First-principles data

With r²SCAN+rVV10, we obtain for Bi5Se5S2(20-3) (space group C2/m) a specific surface energy of 0.40 J m⁻².
With r2SCAN, we obtain for double perovskite Cs2NaInCl6(110) a specific surface energy of 0.24 J m⁻².
With r2SCAN, we obtain for the (301) surface of Fe2NiB (space group I-4) a specific surface energy of 2.58 J m⁻².
With r²SCAN+rVV10, we obtain for TaSb3O7(10-1) (space group P-1) a specific surface energy of 0.41 J m⁻².
With r2SCAN, we obtain for Rb4CdBr6(10-11) (space group R-3c) a specific surface energy of 0.20 J m⁻².
With r2SCAN, we obtain for Nb4CrSi3(211) (space group I4/mcm) a specific surface energy of 2.45 J m⁻².
With r2SCAN, we obtain for Ca2Pt3Sn5(100) (space group Cmc21) a specific surface energy of 0.90 J m⁻².
Calculations on Sr2RuTaO6(100) (space group P4/mmm) with r2SCAN yield a specific surface energy of 1.22 J m⁻².
With r2SCAN, we obtain for Fe2Co3(001) (space group I4/mmm) a specific surface energy of 2.82 J m⁻².
With r2SCAN, we obtain for Ag2MgSiTe4(102) (space group I-4) a specific surface energy of 0.36 J m⁻².
Calculations on the (100) surface of Hf2Co (space group Fd-3m) (no spin) with r2SCAN yield a specific surface energy of 2.07 J m⁻².
With r²SCAN+rVV10, we obtain for CaZn2Sb2(10-11) (space group P-3m1) a specific surface energy of 0.48 J m⁻².
With r2SCAN, we obtain for the (100) surface of Fe5Co6Al (space group Immm) a specific surface energy of 2.66 J m⁻².
With r2SCAN, we obtain for YRh5(10-11) (space group P6/mmm) a specific surface energy of 1.98 J m⁻².
With r2SCAN, we obtain for Nb2VC2(10-1) (space group C2/c) a specific surface energy of 2.11 J m⁻².
With r²SCAN+rVV10, we obtain for BaBi3(211) (space group Pm-3m) a specific surface energy of 0.53 J m⁻².
With r2SCAN, we obtain for the (100) surface of MnPtSb (space group F-43m) a specific surface energy of 1.24 J m⁻².
With r2SCAN, we obtain for the (061) surface of Zr2Be2Tl (space group Cmmm) a specific surface energy of 1.88 J m⁻².
Calculations on trigonal BaSi2(11-20) with r2SCAN yield a specific surface energy of 0.47 J m⁻².
Calculations on FeCoB(010) (space group Fmmm) with r2SCAN yield a specific surface energy of 2.82 J m⁻².
With r2SCAN, we obtain for LaAgSe2(102) (space group P21/c) a specific surface energy of 0.46 J m⁻².
With r2SCAN, we obtain for Cu3RuO6(10-11) (space group R-3) a specific surface energy of 0.96 J m⁻².
With r2SCAN, we obtain for TaMo3(310) (space group Pm-3n) a specific surface energy of 2.96 J m⁻².
Calculations on the (100) surface of Fe3Si (space group I-42m) with r2SCAN yield a specific surface energy of 2.08 J m⁻².